Computed values

| formula | symmetry | theory | imaginary dielectric function ε_2 (interband only) at 3 eV | imaginary dielectric function ε_2 (interband only) at 5 eV |
|---|---|---|---|---|
| Zr4MoC5 | R-3m | r2SCAN meta-GGA | 12 | 11 |